formula; symmetry; case; method; calculated band gap [eV]
LiBa2AgAs2; P-6m2; on the lattice of LiBa2AgP2; GGA-PBEsol; 0.3